PbCdSeTe (R3m), (11-20) surface, 4.4 Å film by PBE => surface energy γ 0.10 J m⁻²